DFT results

r2SCAN meta-GGA predicts that MgPt4CuAl2 (space group R-3m) (remark: elastically unstable) has a ρ_calc of 13.4 g/cm3. r2SCAN meta-GGA gives Hf₂Cr₃Ir (space group P6₃/mmc, #194) an absorptive part of the interband relative permittivity at 0.5 eV of 64, an absorptive part of the interband relative permittivity at 0.75 eV of 54, an absorptive part of the interband relative permittivity at 1 eV of 45, an absorptive part of the interband relative permittivity at 1.25 eV of 37, an absorptive part of the interband relative permittivity at 1.5 eV of 33 and an absorptive part of the interband relative permittivity at 2 eV of 27. r2SCAN meta-GGA gives SmEuCuS3 (space group Pnma) a B/G of 1.65, a longitudinal acoustic velocity of 4.28 km/s, a shear wave velocity of 2.48 km/s, a Debye-averaged speed of sound of 2.75 km/s, a T_Debye of 292 K and a minimum lattice thermal conductivity of 0.66 W/(m·K). r2SCAN meta-GGA gives Sc₂Ni₃Cu (space group P6₃/mmc, #194) a B_0 of 145 GPa. r2SCAN meta-GGA gives NbPd2Zn (space group P4/mmm) an average partial charge on niobium by Bader partitioning of 0.99 e, an average partial charge on palladium by Bader partitioning of -0.70 e and an average partial charge on zinc by Bader partitioning of 0.41 e. r2SCAN meta-GGA gives SrTaAsO₆ (space group P312, #149) an electron band mass of 0.67 m0. r2SCAN meta-GGA predicts that YCoIrB₂ (space group I4̄m2, #119) has a B_0 of 143 GPa. r2SCAN+U predicts that NaMgCrCl₆ (space group P3̄1c, #163) has a mean atomic volume of 23 Å3/atom. r2SCAN+U predicts that KBa₂PuO₆ (space group P2₁/c, #14) has a mean atomic volume of 18 Å3/atom. r2SCAN meta-GGA gives Pd₄Cu (space group I4/mmm, #139) a ρ × λ (worst axis) of 9.88 ×10⁻¹⁶ Ω m² and a current spin polarisation P of 16 %. r2SCAN+rVV10 predicts that Ba6P3N (space group R-3) has a P-site V_zz of 1.49 ×10²¹ V/m² and an EFG asymmetry parameter η at the P site of 0.64. r2SCAN+U+rVV10 predicts that Tl₄MnBr₆ (space group P4/mnc, #128) has a magnetic moment per atom of 0.0 μB per atom. r2SCAN+U gives Tl₃Mn₂VF₉ (space group P3̄m1, #164) a separation of the two highest valence bands in the VBM spin channel of 0.00 eV and an energy separation between the spin-up and spin-down valence-band maxima of 2.15 eV. r2SCAN meta-GGA gives BaMg₂V₂O₈ (space group R3̄, #148) an electron band mass of 7.20 m0. r2SCAN meta-GGA gives Mg3Ga2Sn2 (space group C2/m) a D(E_F) of 0.29 per eV per atom. r2SCAN+rVV10 gives C₁₈H₂₁N (space group P1̄, #2) an effective hole mass along a direction 2 degrees from the crystallographic b axis of 3.1 m0, a hole effective mass m_h* at 7° from [100] of 34 m0 and a hole mass 6° off the ab-plane normal of 49 m0. r2SCAN meta-GGA gives Ca₂ZnSi₂ (space group C2/m, #12) a J_s of 0.028 T and a Fermi-level spin polarization of 58 %. r2SCAN meta-GGA gives Tb₂MgPd₂ (space group P4/mbm, #127) a hyperbolic bandwidth of 0.00 eV and a mean imaginary part of the interband dielectric function from 800 to 2500 nm of 41. r2SCAN meta-GGA predicts that Ca₃Mg₂Pd₃ (space group P6₃/mcm, #193) has a bare conduction-electron plasma energy E_p of 3.46 eV, a minimum unscreened plasma energy over polarizations of 3.22 eV, a lowest plasmon frequency of 8.18 eV, a plasmonic FOM (−Re ε/Im ε) at 633 nm of 1.5, a solar absorptance α_s (opaque) of 30 % and a visible transmittance T_vis at a film thickness of 10 nm of 50 %. r2SCAN meta-GGA predicts that AcMg₂Pt (space group Cmcm, #63) has a real part of the relative permittivity at 633 nm of -2.9 and an optical dielectric constant (imaginary part, 633 nm) of 19. r2SCAN meta-GGA predicts that ScMgZn₂ (space group Fm3̄m, #225) has an elastic constant C11 of 110 GPa, an elastic constant C12 of 55.1 GPa and an elastic constant C44 of 73.3 GPa. HSE06 hybrid DFT gives Li₂UCl₅ (space group Pmmn, #59) a calculated bandgap energy of 3.1 eV. r2SCAN+rVV10 predicts that Li₂PbGeCl₆ (space group R3, #146) has an electron density-of-states effective mass of 5.5 m0, a conduction-band effective DOS at room temperature of 3.2e+20 per cm³, an energy difference between the first and second conduction bands of 0.25 eV, a hole mass of 7.0 m0, a hole density-of-states effective mass of 8.9 m0 and a N_v at room temperature of 6.6e+20 per cm³. r2SCAN meta-GGA gives La₂TaNbN₅ (space group Cmc2₁, #36) a ⟨V_Bader⟩(La) of 18.2 Å^3, a ⟨V_Bader⟩(Ta) of 11.2 Å^3, a ⟨V_Bader⟩(Nb) of 10.9 Å^3 and a ⟨V_Bader⟩(N) of 13.6 Å^3. r2SCAN meta-GGA gives CaNi₂Si (space group Pmmn, #59) a Ni quadrupolar coupling constant C_Q (absolute value) of 20.9 MHz, a highest-frequency Ni NQR line of 10.7 MHz, a Si-site V_zz of 4.54 ×10²¹ V/m² and an EFG asymmetry parameter η at the Si site of 0.25. r2SCAN meta-GGA predicts that HfPdGa (space group P-62m) has a ΔE_f of -0.7 eV atom⁻¹. r2SCAN meta-GGA predicts that Sc₄InC₂Bi (space group P6̄m2, #187) has a real part of the relative permittivity at 633 nm of 0.14 and an optical dielectric constant (imaginary part, 633 nm) of 14. HSE06 hybrid DFT predicts that CaLaGa₃O₇ (space group P2₁, #4) has a calculated E_g (direct) of 5.02 eV and a calculated electronic band gap E_g with SOC included of 5.01 eV. r2SCAN+U gives Gd2Cu(SO4)2(TeO3)2 (space group P-1) a J_s of 0.61 T. r2SCAN meta-GGA gives Hf₃Rh₂Ir (space group P3̄m1, #164) a ρ × λ (worst axis) of 9.33 ×10⁻¹⁶ Ω m². r2SCAN meta-GGA gives ScZrPdCu (space group F4̄3m, #216) a bare conduction-electron plasma energy E_p of 3.96 eV, a lowest plasmon frequency of 12.83 eV, a plasmonic FOM (−Re ε/Im ε) at 633 nm of 0.55, a solar absorptance α_s (opaque) of 41 %, a visible transmittance T_vis at a film thickness of 10 nm of 49 % and a mean imaginary part of the interband dielectric function from 800 to 2500 nm of 32. r2SCAN+rVV10 gives Tl3Sr2PaTe6 (space group C2/m) a mean atomic volume of 37 Å3/atom.